First-principles data

When InHgCuTe₃ in P222₁ is calculated with HSE06, the formation enthalpy is -0.38 eV atom⁻¹.
When NaBa₂AgB₂O₆ in P2₁/c is calculated with r2SCAN, the formation enthalpy is -2.46 eV atom⁻¹.
When AuAsTe in C2/c (temperature: 300, mass of: As, mass: 121.8) is calculated with Boltzmann equation in r2SCAN+rVV10, with As's mass set to 121.8, the off-diagonal share of the phonon thermal conductivity at 300 K from r2SCAN Boltzmann transport with one atomic species assigned a different mass is 1.80 %, the Γ_4ph/Γ_total of heat-carrying phonons at 300 K (r2SCAN, BTE, mass of one element changed) is 8.4 %, the κ-weighted median phonon MFP at 300 K with mass substitution on one element (Boltzmann transport, r2SCAN meta-GGA) is 42.2 nm, the lattice thermal conductivity along the a axis at 300 K from the Boltzmann transport equation in r2SCAN with the atomic mass of one element changed is 4.12 W m⁻¹ K⁻¹, the phonon thermal conductivity along the b axis at T = 300 K from r²SCAN Boltzmann transport calculations with the mass of one atomic species modified is 1.72 W m⁻¹ K⁻¹ and the c-axis lattice thermal conductivity at 300 K from the Boltzmann transport equation in r2SCAN with the atomic mass of one element altered is 4.18 W m⁻¹ K⁻¹.
We ran r2SCAN on NbY₂N₃ in P6₃/mmc and found that its volume is 12.9 Å3/atom.
We ran r2SCAN on Bi₂Mn₃Sb(101̄3) surface in P6₃/mmc and found that its E_vac − EF is 4.00 eV.
When ZrO₄Se in Pnma is calculated with r2SCAN+D4 (remark: without LO-TO splitting), the maximum zone-center phonon frequency (no LO-TO splitting) is 964 cm-1.
When Tl2SmCl5 in Pnma is calculated with r2SCAN+rVV10, the formation enthalpy is -2.02 eV atom⁻¹.
When Sn₄Sr₃S₅ in R3̄m (start: r²SCAN) is calculated with GW (G0W0@r2SCAN), the computed energy band gap is 0.79 eV.
We ran r2SCAN on Ni₄CoFe₅ in P4/m and found that its net spin moment is 1.90 μ_B/atom.
We ran Boltzmann equation in PET-MAD, on a structure that the potential relaxed and DFT didn't on lithium indium oxide (LiInO₂) in I4₁/amd (temperature: 300) and found that its average phonon linewidth-to-frequency ratio at 300 K from the Boltzmann transport equation with a machine-learned interatomic potential is 19.07 %.
We ran r2SCAN on Cr₄C₃N in Pmm2 and found that its volume is 8.1 Å3/atom.
We ran r2SCAN+rVV10 on In₃CaN₄ in P4̄3m and found that its volume is 16.3 Å3/atom.
We ran r2SCAN+rVV10 on CaBa₂Sb₂ in Pnma and found that its net spin moment is 0.00 μ_B/atom.
When the (001) surface of Zn2AuAlTe4 in I-42m is calculated with r2SCAN, the surface energy σ is 0.36 J m-2.
When SnPd₃O₈ in C2/m (temperature: 300) is calculated with r2SCAN, the lattice thermal conductivity along the most conductive direction at 300 K (BTE, r2SCAN) is 77.26 W m⁻¹ K⁻¹, the average LTC at 300 K excluding isotope scattering, from r2SCAN Boltzmann transport calculations is 37.46 W m⁻¹ K⁻¹, the 4ph scattering rate Γ_4ph normalised by the total rate for heat-carrying modes at 300 K (BTE with r2SCAN force constants) is 5.2 %, the MFP below which phonons contribute 50% of κ_lat at 300 K (r²SCAN, BTE) is 116.8 nm, the κ_lat along the a axis at 300 K from the phonon Boltzmann equation in r2SCAN is 6.38 W m⁻¹ K⁻¹ and the r2SCAN lattice thermal conductivity κL in the b direction at 300 K from the phonon Boltzmann equation is 77.26 W m⁻¹ K⁻¹.
When Ir₂Sb₅As in C2/m is calculated with r2SCAN, the formation enthalpy is -0.38 eV atom⁻¹.
When antimony arsenide (SbAs) in Pnma (temperature: 300, bands: hse06, carriers: electrons, doping: 19) is calculated with strained cells' levels (r2SCAN, without spin-orbit coupling), the electron deformation potential is 5.4 eV.
We ran phonons alone in r2SCAN, at 300 K on AgMg₂B₃ in R3̄m and found that its electron MFP at 300 K from r²SCAN is 16.8 nm.
When Pd₉Ti₇Sb₉ in C2 is calculated with r2SCAN, from the Fermi surface, the ⟨ωp⟩ is 0.92 eV.
We ran r2SCAN+rVV10 on Ruddlesden-Popper Ba2SnO4 in I4/mmm and found that its density is 6.66 g/cm³, its energy relative to the most stable decomposition products is -29 meV/atom and its cohesive energy of the solid is 5.43 eV atom⁻¹. In the lab, Ba2SnO4 (I4/mmm) shows a density of 6.4 g/cm³ (nanostructure, experimental, nanocrystalline powder, hydrostatic in toluene).
We ran G0W0 with the Bethe-Salpeter equation (from r2SCAN) on GeTe₂Se₂S₆O₁₈F₆ in P1̄ and found that its computed G0W0+BSE optical gap is 2.12 eV, its energy of the lowest-lying direct excitonic state at the G₀W₀+BSE level is 2.12 eV and its computed exciton binding energy Eb accounted for in the optical band gap is 1.59 eV.
We ran r2SCANh on TiMgO₂F₂ in Pc and found that its computed energy band gap is 4.18 eV.
We ran HSE06 on rock-salt lanthanum phosphide and found that its computed minimum direct energy gap is 0.50 eV, its density is 5.09 g/cm³ and its energy relative to the most stable decomposition products is -221 meV/atom. As measured, it has a density of 5.22 g/cm³.
We ran r2SCAN on MgY₃As₃Te in I4̄3m and found that its net spin moment is 0.00 μ_B/atom.